[r²SCAN on HSE06 geometries] β-Ga2O3 in C2/m, calcium–carbon complex (Ca(Ga)–C(O)), charge 0, spin 1/2, on the O site with 3 Ga at a mean 1.91 Å and the Ga site with 6 O at a mean 2.00 Å, about C1 symmetry, nucleus: Ga with 5 O at 1.99 to 2.08 Å and 1 C at 2.06 Å, 2.06 Å from the atom with the most spin (remark: the isotropic part lacks core polarization; in a test radical the isotropic part was over 25% off the all-electron value): ⁶⁹Ga isotropic hyperfine coupling = -69.1 MHz, axial hyperfine coupling constant b of ⁶⁹Ga (with A∥ = a + 2b) = 5.63 MHz